First-principles data

Crystal	System	Method	Remark	Result
bare Si₀.₅Ge₀.₅(100) in the p(2×2) buckled-dimer reconstruction	Si atom (bonded to 2 H and 2 I) of intact adsorbed SiH2I2, coverage 0.82 × 10¹⁴ cm⁻²	HSE06 ΔSCF on r2SCAN+rVV10 geometries	not checked against measurements; one random arrangement of the alloy; at best metastable, as a reacted form is lower; less sure, as electrons probably drifted into a level that the hole pulls down	ΔBE(Si 2p3/2) vs. Si bonded to 2 H and 2 I in SiH₂I₂(g) -1.13 eV
Si(111)-2×2 with adatoms plus rest atoms, clean	Si atom (bonded to 3 C and N) of intact adsorbed SiMe3(NMe2), coverage 0.65 × 10¹⁴ cm⁻²	PBEsol ΔSCF on r2SCAN+rVV10 geometries	not checked against measurements; the real surface's full reconstruction is left out	chemical shift of the silicon 2p3/2 binding energy relative to Si with one N and 3 C neighbours in N,N-dimethyltrimethylsilylamine vapour 0.90 eV
bare TiN(100)	Si atom (in SiH3; bonded to 3 H, and to N of the surface) of reacted SiH3Cl (split into SiH3 (on N and Ti) and Cl (on Ti)), coverage 0.86 per nm²	r2SCAN ΔSCF on r2SCAN+rVV10 geometries	not checked against measurements; other products may be lower	Si 2p3/2 CLS (reference: Si bonded to 3 H and Cl in SiH₃Cl gas, WF of the adsorbate-free surface added) -3.65 eV; initial-state part of the Si 2p3/2 shift (relative to Si bonded to 3 H and Cl in gaseous SiH3Cl, after adding the adsorbate-free surface's work function) -0.82 eV; final-state (screening) part of the Si 2p3/2 shift (relative to Si bonded to 3 H and Cl in gaseous SiH3Cl, after adding the adsorbate-free surface's work function) -2.83 eV
clean GaN(101̄0) surface	Si atom (in Cl2HSi; bonded to H and 2 Cl, and to N of the surface) of reacted SiHCl3 (split into Cl2HSi (on Ga and N) and Cl (on Ga)), coverage 1.01 × 10¹⁴ cm⁻²	HSE06 ΔSCF on r2SCAN+rVV10 geometries	not checked against measurements; other products may be lower	Si 2p3/2 XPS peak shift on the binding-energy scale (zero at Si bonded to H and 3 Cl in gas-phase SiHCl₃) -2.04 eV
amorphous Al2O3 with 7.2 OH per nm²	Si atom (bonded to 4 O) of intact adsorbed Si(OEt)4, coverage 0.45 per nm²	HSE06 ΔSCF on r2SCAN+rVV10 geometries	not checked against measurements; one small patch, and a learned potential made the glass; the surface is metastable, as it has a lower form	core-level Si 2p3/2 binding-energy shift (relative to Si bonded to 4 O in gaseous Si(OEt)4) 0.81 eV
clean monoclinic HfO₂(1̄11) surface	Si atom (in Cl2Si; bonded to 2 Cl, and to 2 O of the surface) of the adsorbed product of the step SiCl3* → SiCl2* + Cl* (earlier: Si2Cl6 dissociates at its bond to SiCl3; SiCl3 = trichlorosilyl), coverage 0.76 × 10¹⁴ cm⁻²	PBEsol ΔSCF on r2SCAN+rVV10 geometries	not checked against measurements; the product may have lower forms	Si 2p3/2 CLS vs. the Si site with 3 Cl and one Si as bonded neighbors in gas-phase Si₂Cl₆ -0.96 eV
AlN(0001) with 3/4 ML of F (1 ML = one per top-layer Al atom)	Si atom (bonded to 3 C and Cl) of intact adsorbed SiMe3Cl, coverage 1.00 × 10¹⁴ cm⁻²	PBEsol ΔSCF on r2SCAN+rVV10 geometries	not checked against measurements; the slab has an unscreened polarization field; at best metastable, as a reacted form is lower; a bond of the surface opens	Si 2p3/2 core-electron binding energy shift (ΔCEBE) from the Si site with 3 C and one Cl as bonded neighbours in an isolated SiMe3Cl molecule 1.04 eV
gaseous trichlorosilane (SiHCl3)	Si atom (bonded to H and 3 Cl), molecule in isolation	CCSD(T) with a fixed core hole on r2SCAN+rVV10 geometries	-	shift in Si 2p3/2 core ionisation energy relative to silicon attached to 4 H in SiH₄ gas 2.36 eV